PdTeI in P42/mmc, No. 131 was studied in rMS-RPBEl (remark: doubtful: it includes the strain energy of another functional's geometry), where its ΔHf equals -0.34 eV/atom.
Nb5V3Pd in Imm2, No. 44 was studied in MACE-MPA-0 (machine-learned potential), where its ΔHf equals -0.05 eV/atom.
Within HSE06, Ca2SnS3O in Pmc21, No. 26 is found to have a ΔHf of -1.56 eV/atom.
Within rVV10, ordered CuIn0.5Al0.5S1.5Te0.25Se0.25 in P1, No. 1 (remark: doubtful: it includes the strain energy of another functional's geometry) is found to have a ΔHf of -0.64 eV/atom.
Within WC, Ca3PbAg4Bi4 in Cm (remark: doubtful: it includes the strain energy of another functional's geometry) is found to have a ΔHf of -0.42 eV/atom.
ordered CdS0.2Te0.8 in Cm, No. 8 was studied in PBEsol, where its ΔHf equals -0.42 eV/atom.
Mn2Ni2PdCu in I4/mmm, No. 139 was studied in N12 (remark: doubtful: it includes the strain energy of another functional's geometry), where its ΔHf equals 0.02 eV/atom.
Within r2SCAN+SOC, Mg2Sc2Ag3 in R-3m, No. 166 is found to have a ΔHf of -0.18 eV/atom.
V2Ti2O7 in C2/m was studied in PBEsol, where its ΔHf equals -2.64 eV/atom.
Within PBEsol, Ti5NbZn6 in Immm, No. 71 is found to have a ΔHf of -0.20 eV/atom.
Within vdW-DF-cx, Y2PdAs2 in P63mc, No. 186 (remark: doubtful: it includes the strain energy of another functional's geometry) is found to have a ΔHf of -1.37 eV/atom.
ordered K0.25Li1.75O in P-43m, No. 215 was studied in HSE06, where its ΔHf equals -1.54 eV/atom.
NiCuAl2 in Fm-3m, No. 225 was studied in LDA (remark: doubtful: it includes the strain energy of another functional's geometry), where its ΔHf equals -0.47 eV/atom.
Within r2SCAN, Tl6AsPO8 in P3 is found to have a ΔHf of -1.46 eV/atom.
SrMgGe3 in Cmcm was studied in PET-MAD-S 1.6 (machine-learned potential), where its ΔHf equals -0.36 eV/atom.
MgCu2I4 in I-42m, No. 121 was studied in r2SCAN, where its ΔHf equals -0.75 eV/atom.
K2CN2 in C2/m, No. 12 was studied in r2SCAN, where its ΔHf equals -0.62 eV/atom.
Within r2SCAN, Cd4Sn3GeAs8 in I-4m2 is found to have a ΔHf of -0.15 eV/atom.
Within MS-PBEl, CoPt4Cu5 in P-1, No. 2 (remark: doubtful: it includes the strain energy of another functional's geometry) is found to have a ΔHf of -0.14 eV/atom.
Within PBEsol, ordered Al1.5Ga0.5Se3 in Cm, No. 8 is found to have a ΔHf of -0.73 eV/atom.
Within PBEsol+D3(BJ), LaN2 in I4/mmm, No. 139 (remark: doubtful: it includes the strain energy of another functional's geometry) is found to have a ΔHf of -1.09 eV/atom.
Within r2SCAN, Ru3Ir2NiAl2 in P4/mmm, No. 123 is found to have a ΔHf of -0.30 eV/atom.
Within PET-OMat-S (machine-learned potential), Ti2RuAu in P4/mmm, No. 123 is found to have a ΔHf of -0.52 eV/atom.
Within MACE-MPA-0+D3(BJ) (machine-learned potential), a two-dimensional (2D) nanosheet of YSiTe3 in P-31m, No. 162 (1 monolayer) is found to have a ΔHf of -0.63 eV/atom.
Within PBEsol+D3(BJ), a two-dimensional (2D) nanosheet of SrS2O6 in R3, No. 146 (1 monolayer) (remark: doubtful: it includes the strain energy of another functional's geometry) is found to have a ΔHf of -1.87 eV/atom.
Within PET-OMat-S+D3(BJ) (machine-learned potential), K2MgSnTe4 in I-42m, No. 121 is found to have a ΔHf of -0.77 eV/atom.
ordered Pb2SnSTe0.5Se1.5 in Amm2, No. 38 was studied in PBEsol, where its ΔHf equals -0.43 eV/atom.
Within PBEsol, ordered Mg0.5Zn0.5Al2O4 in Amm2, No. 38 is found to have a ΔHf of -2.79 eV/atom.
A two-dimensional (2D) nanosheet of Sn2Te3 in R-3m, No. 166 (1 monolayer) was studied in PBEsol (remark: doubtful: it includes the strain energy of another functional's geometry), where its ΔHf equals -0.17 eV/atom.
Cs2Ge3Te5 in C2/m was studied in r2SCAN, where its ΔHf equals -0.48 eV/atom.
Within mBEEF, SnTaNbO6 in Cm, No. 8 (remark: doubtful: it includes the strain energy of another functional's geometry) is found to have a ΔHf of -2.61 eV/atom.
Au3Ag2In2 in P-1 was studied in WC (remark: doubtful: it includes the strain energy of another functional's geometry), where its ΔHf equals -0.11 eV/atom.